Computed values

* FeZr2Si in Amm2: r²SCAN maximum sphere-projected spin moment 2.19 μB
* Cu2TlO4 in C2/c: r²SCAN maximum sphere-projected spin moment 0.54 μB, mean spin splitting ⟨ΔEs⟩ of the filled bands (topmost 1 eV) 0.087 eV, splitting between spin-up and spin-down bands averaged over the bottom 1 eV of empty states 0.066 eV, energy change from the most favourable altermagnetic order to the most favourable competing order 2.5 meV per magnetic atom
* Al3ZnCo2 in P4/mmm: r²SCAN maximum sphere-projected spin moment 0.83 μB
* MnBa2PoO6 in Fm-3m: r²SCAN+U maximum sphere-projected spin moment 2.85 μB
* Cr2RhPt9 in P4/mmm: r²SCAN maximum sphere-projected spin moment 3.17 μB
* TiRuO4 in Cmmm: r²SCAN maximum sphere-projected spin moment 1.05 μB
* CoBr2·2H2O in C2/m: r²SCAN+U+rVV10 maximum sphere-projected spin moment 2.56 μB
* FeBiSrBaO6 in F-43m: r²SCAN+U maximum sphere-projected spin moment 3.92 μB
* Zr2USe6 in P-31m: r²SCAN+rVV10 maximum sphere-projected spin moment 1.90 μB
* CrFe2Se4 in P-1: r²SCAN maximum sphere-projected spin moment 3.42 μB
* Ac2CuO4 in I4/mmm: r²SCAN+U maximum sphere-projected spin moment 0.60 μB
* TiCrAgS4 in Cm: r²SCAN maximum sphere-projected spin moment 2.69 μB
* Mn2ZrC2 in P-3m1: r²SCAN maximum sphere-projected spin moment 1.83 μB
* Pu2TlKBr8 in P2/m: r²SCAN+U maximum sphere-projected spin moment 4.79 μB
* RhSrAsO6 in P312: r²SCAN maximum sphere-projected spin moment 0.89 μB
* SnFe5Sc2B2 in P4/mbm: r²SCAN maximum sphere-projected spin moment 2.27 μB, energy change from the most favourable altermagnetic order to the most favourable competing order -54 meV per magnetic atom
* LiGdTe2 in R-3m: r²SCAN+rVV10 maximum sphere-projected spin moment 7.03 μB
* Sc3MnNi2 in P4/mmm: r²SCAN maximum sphere-projected spin moment 3.94 μB
* MnCuAu4 in P4/mmm: r²SCAN maximum sphere-projected spin moment 4.17 μB
* CoMgSb in P4/nmm: r²SCAN maximum sphere-projected spin moment 1.04 μB
* Zr2PuBa3O9 in P-3m1: r²SCAN+U maximum sphere-projected spin moment 3.53 μB
* CuAgF4 in P21/c: r²SCAN+U maximum sphere-projected spin moment 0.78 μB, energy change from the most favourable altermagnetic order to the most favourable competing order -5.0 meV per magnetic atom
* TiZrMg in Cmcm: r²SCAN maximum sphere-projected spin moment 0.69 μB
* Mn2Ba3O6 in I4/mmm: r²SCAN+U maximum sphere-projected spin moment 3.37 μB